scalar-relativistic LDA predicts that a single gas-phase pair of neutral Cd and Cs atoms (lowest electronic state found, relative to the separate atoms) (remark: not checked against measurements) has an interaction energy (3.75 Å apart) of -0.208 eV.
scalar-relativistic r²SCAN gives a single gas-phase pair of neutral Ar and Ag atoms (lowest electronic state found, relative to the separate atoms) (remark: not checked against measurements) an interaction energy (2 Å apart) of 2.104 eV, an interaction energy (2.2 Å apart) of 0.968 eV, an interaction energy (2.4 Å apart) of 0.450 eV, an interaction energy (2.6 Å apart) of 0.205 eV, an interaction energy (2.8 Å apart) of 0.087 eV and an interaction energy (3 Å apart) of 0.030 eV.
scalar-relativistic ωB97M-V predicts that an isolated pair of neutral Li and Cr atoms (lowest electronic state found, relative to the separate atoms) (remark: not checked against measurements) has an interaction energy (0.3 Å apart) of 700.5 eV, an interaction energy (0.35 Å apart) of 477.5 eV, an interaction energy (0.4 Å apart) of 336.9 eV, an interaction energy (0.45 Å apart) of 245.5 eV, an interaction energy (0.5 Å apart) of 184.1 eV and an interaction energy (0.6 Å apart) of 110.1 eV.
scalar-relativistic LDA gives a single gas-phase pair of neutral Cs and Hf atoms (lowest electronic state found, relative to the separate atoms) (remark: not checked against measurements; lacks spin-orbit coupling, which matters here) an interaction energy (2 Å apart) of 5.745 eV, an interaction energy (2.2 Å apart) of 2.208 eV, an interaction energy (2.4 Å apart) of 0.574 eV, an interaction energy (2.6 Å apart) of -0.202 eV, an interaction energy (2.8 Å apart) of -0.587 eV and an interaction energy (3 Å apart) of -0.767 eV.
scalar-relativistic r²SCAN gives a single gas-phase pair of neutral Na and Rh atoms (lowest electronic state found, relative to the separate atoms) (remark: not checked against measurements) an interaction energy (1.1 Å apart) of 51.27 eV, an interaction energy (1.2 Å apart) of 32.15 eV, an interaction energy (1.3 Å apart) of 20.16 eV, an interaction energy (1.4 Å apart) of 12.76 eV, an interaction energy (1.5 Å apart) of 8.216 eV and an interaction energy (1.6 Å apart) of 5.392 eV.
scalar-relativistic PBE0 gives a single gas-phase pair of neutral Br and Tc atoms (lowest electronic state found, relative to the separate atoms) (remark: not checked against measurements) an interaction energy (2.2 Å apart) of -3.085 eV.
scalar-relativistic Hartree-Fock predicts that an isolated pair of neutral O and La atoms (lowest electronic state found, relative to the separate atoms) (remark: not checked against measurements; the basis may hold a barely bound electron too tightly) has an interaction energy (0.35 Å apart) of 2301.5 eV.
scalar-relativistic PBE0 predicts that a single gas-phase pair of neutral Fe and Hg atoms (lowest electronic state found, relative to the separate atoms) (remark: not checked against measurements) has an interaction energy (0.8 Å apart) of 446.7 eV, an interaction energy (0.9 Å apart) of 272.2 eV, an interaction energy (1 Å apart) of 172.7 eV, an interaction energy (1.1 Å apart) of 112.1 eV, an interaction energy (1.2 Å apart) of 73.99 eV and an interaction energy (1.3 Å apart) of 49.63 eV.
scalar-relativistic MP2 predicts that a single gas-phase pair of neutral Li and As atoms (lowest electronic state found, relative to the separate atoms) (remark: not checked against measurements) has an interaction energy (1.4 Å apart) of 5.370 eV, an interaction energy (1.5 Å apart) of 3.616 eV, an interaction energy (1.6 Å apart) of 2.123 eV, an interaction energy (1.8 Å apart) of 0.339 eV and an interaction energy (2 Å apart) of -0.787 eV.
scalar-relativistic r²SCAN predicts that an isolated pair of neutral Mn and Ge atoms (lowest electronic state found, relative to the separate atoms) (remark: not checked against measurements) has an interaction energy (0.25 Å apart) of 8478.8 eV, an interaction energy (0.3 Å apart) of 5509.7 eV, an interaction energy (0.35 Å apart) of 3792.5 eV, an interaction energy (0.4 Å apart) of 2600.4 eV, an interaction energy (0.45 Å apart) of 1792.9 eV and an interaction energy (0.5 Å apart) of 1270.9 eV.
scalar-relativistic ωB97M-V predicts that a single gas-phase pair of neutral Al and Hf atoms (lowest electronic state found, relative to the separate atoms) (remark: not checked against measurements; lacks spin-orbit coupling, which matters here) has an interaction energy (0.9 Å apart) of 174.6 eV, an interaction energy (1 Å apart) of 114.9 eV, an interaction energy (1.1 Å apart) of 75.66 eV, an interaction energy (1.2 Å apart) of 49.59 eV, an interaction energy (1.3 Å apart) of 32.51 eV and an interaction energy (1.4 Å apart) of 21.47 eV.
scalar-relativistic ωB97M-V predicts that a single gas-phase pair of neutral Ru and Ir atoms (lowest electronic state found, relative to the separate atoms) (remark: not checked against measurements) has an interaction energy (0.4 Å apart) of 7673.7 eV, an interaction energy (0.45 Å apart) of 5322.4 eV, an interaction energy (0.5 Å apart) of 3770.5 eV, an interaction energy (0.6 Å apart) of 2041.6 eV, an interaction energy (0.7 Å apart) of 1172.6 eV and an interaction energy (0.8 Å apart) of 682.8 eV.
scalar-relativistic MP2 gives a single gas-phase pair of neutral S and Re atoms (lowest electronic state found, relative to the separate atoms) (remark: not checked against measurements; lacks spin-orbit coupling, which matters here) an interaction energy (1.6 Å apart) of 2.415 eV, an interaction energy (1.8 Å apart) of -2.234 eV and an interaction energy (2 Å apart) of -3.535 eV.
scalar-relativistic PBE0 predicts that a single gas-phase pair of neutral Re and Pt atoms (lowest electronic state found, relative to the separate atoms) (remark: not checked against measurements) has an interaction energy (0.45 Å apart) of 7682.1 eV, an interaction energy (0.5 Å apart) of 5380.8 eV, an interaction energy (0.6 Å apart) of 2731.6 eV, an interaction energy (0.7 Å apart) of 1499.6 eV, an interaction energy (0.8 Å apart) of 858.6 eV and an interaction energy (0.9 Å apart) of 505.3 eV.
scalar-relativistic LDA predicts that a single gas-phase pair of neutral N and I atoms (lowest electronic state found, relative to the separate atoms) (remark: not checked against measurements) has an interaction energy (0.5 Å apart) of 772.7 eV, an interaction energy (0.6 Å apart) of 438.1 eV, an interaction energy (0.7 Å apart) of 262.1 eV, an interaction energy (0.8 Å apart) of 165.2 eV, an interaction energy (0.9 Å apart) of 106.9 eV and an interaction energy (1 Å apart) of 66.62 eV.
scalar-relativistic CCSD(T) predicts that a single gas-phase pair of neutral K and Zr atoms (lowest electronic state found, relative to the separate atoms) (remark: not checked against measurements) has an interaction energy (0.4 Å apart) of 2640.3 eV, an interaction energy (0.45 Å apart) of 1876.6 eV, an interaction energy (0.5 Å apart) of 1377.8 eV, an interaction energy (0.6 Å apart) of 805.2 eV, an interaction energy (0.7 Å apart) of 502.1 eV and an interaction energy (0.8 Å apart) of 321.0 eV.
scalar-relativistic MP2 predicts that a single gas-phase pair of neutral Te and La atoms (lowest electronic state found, relative to the separate atoms) (remark: not checked against measurements) has an interaction energy (1.5 Å apart) of 53.66 eV, an interaction energy (1.6 Å apart) of 37.19 eV, an interaction energy (2 Å apart) of 4.914 eV, an interaction energy (2.2 Å apart) of -0.846 eV and an interaction energy (2.4 Å apart) of -3.511 eV.
scalar-relativistic r²SCAN predicts that a single gas-phase pair of neutral Ne and Te atoms (lowest electronic state found, relative to the separate atoms) (remark: not checked against measurements) has an interaction energy (3 Å apart) of 0.056 eV and an interaction energy (3.25 Å apart) of 0.013 eV.
scalar-relativistic ωB97M-V predicts that a single gas-phase pair of neutral Cs and Lu atoms (lowest electronic state found, relative to the separate atoms) (remark: not checked against measurements) has an interaction energy (0.9 Å apart) of 469.1 eV, an interaction energy (1 Å apart) of 304.2 eV, an interaction energy (1.1 Å apart) of 201.9 eV, an interaction energy (1.2 Å apart) of 136.8 eV, an interaction energy (1.3 Å apart) of 94.94 eV and an interaction energy (1.4 Å apart) of 66.00 eV.
scalar-relativistic Hartree-Fock predicts that a single gas-phase pair of neutral Ga and Pb atoms (lowest electronic state found, relative to the separate atoms) (remark: not checked against measurements; lacks spin-orbit coupling, which matters here) has an interaction energy (1.1 Å apart) of 137.2 eV, an interaction energy (1.2 Å apart) of 87.37 eV, an interaction energy (1.3 Å apart) of 56.52 eV, an interaction energy (1.4 Å apart) of 37.04 eV, an interaction energy (1.5 Å apart) of 24.53 eV and an interaction energy (1.6 Å apart) of 16.34 eV.
scalar-relativistic ωB97M-V gives a single gas-phase pair of neutral N and Au atoms (lowest electronic state found, relative to the separate atoms) (remark: not checked against measurements) an interaction energy (0.2 Å apart) of 8667.9 eV, an interaction energy (0.25 Å apart) of 5357.6 eV, an interaction energy (0.3 Å apart) of 3492.1 eV, an interaction energy (0.35 Å apart) of 2344.8 eV, an interaction energy (0.4 Å apart) of 1630.0 eV and an interaction energy (0.45 Å apart) of 1169.6 eV.
scalar-relativistic MP2 gives a single gas-phase pair of neutral Al and Kr atoms (lowest electronic state found, relative to the separate atoms) (remark: not checked against measurements) an interaction energy (0.6 Å apart) of 563.1 eV, an interaction energy (0.7 Å apart) of 332.9 eV, an interaction energy (0.8 Å apart) of 210.4 eV, an interaction energy (0.9 Å apart) of 140.8 eV, an interaction energy (1 Å apart) of 97.88 eV and an interaction energy (1.1 Å apart) of 68.95 eV.
scalar-relativistic Hartree-Fock predicts that an isolated pair of neutral O and S atoms (lowest electronic state found, relative to the separate atoms) (remark: not checked against measurements) has an interaction energy (0.35 Å apart) of 869.1 eV, an interaction energy (0.4 Å apart) of 619.4 eV, an interaction energy (0.45 Å apart) of 457.2 eV, an interaction energy (0.5 Å apart) of 348.6 eV, an interaction energy (0.6 Å apart) of 216.6 eV and an interaction energy (0.7 Å apart) of 126.4 eV.
scalar-relativistic r²SCAN gives the isolated neutral H–H diatomic system (lowest electronic state found, relative to the separate atoms) (remark: not checked against measurements) an interaction energy (0.25 Å apart) of 15.44 eV, an interaction energy (0.3 Å apart) of 8.205 eV, an interaction energy (0.35 Å apart) of 3.603 eV, an interaction energy (0.4 Å apart) of 0.588 eV, an interaction energy (0.45 Å apart) of -1.414 eV and an interaction energy (0.5 Å apart) of -2.744 eV.